Calculated properties

At the HSE06 level, Pb$_2$SbF (#166) shows a calculated electronic band gap of 0.00 eV.
At the r2SCAN level, CuLa$_3$O$_5$ (#160) shows a calculated electronic band gap of 2.84 eV.
According to r2SCANh, Na2WO4 (P63/mmc) has a calculated electronic band gap of 6.30 eV.
At the HSE06 level, Ca₂CrSiO₇·3H₂O (#146) shows a calculated electronic band gap of 3.46 eV.
At the r2SCAN+rVV10 level, Zr$_2$BiTlS$_6$ (#11) (non-spin-polarized) shows a calculated electronic band gap of 1.40 eV.
Experimentally, SiO2 (phase not stated) has a band gap of 9.0 eV (300 K). According to evGW0, silicon(IV) oxide (#206) has a calculated electronic band gap of 10.26 eV.
Experiment gives Ag2Se (P212121) a band gap of 0.07 eV (approximate). At the HSE06 level, disilver selenide (#129) shows a calculated electronic band gap of 1.72 eV.
At the r2SCAN level, MnTaSi$_2$ (#55) shows a calculated electronic band gap of 0.00 eV.
According to HSE06, CrMn$_2$S$_3$ (#72) has a calculated electronic band gap of 2.92 eV.
At the r2SCAN level, Be$_4$Nb$_3$TaB$_4$ (#25) shows a calculated electronic band gap of 0.00 eV.
At the HSE06 level, TlCsGe$_2$Te$_3$ (#198) shows a calculated electronic band gap of 1.69 eV.
According to r2SCAN+rVV10, AlCu$_3$As$_2$ (#12) has a calculated electronic band gap of 0.00 eV.
At the r2SCAN level, Cr$_3$KCs$_2$H$_{12}$ (#53) shows a calculated electronic band gap of 1.81 eV.
According to r2SCAN+U, TiBeLiF$_7$ (#8) has a calculated electronic band gap of 5.04 eV.
According to HSE06, AuAgF$_5$ (#5) has a calculated electronic band gap of 2.73 eV.
At the r2SCAN level, B2 AlSc shows a calculated electronic band gap of 0.00 eV.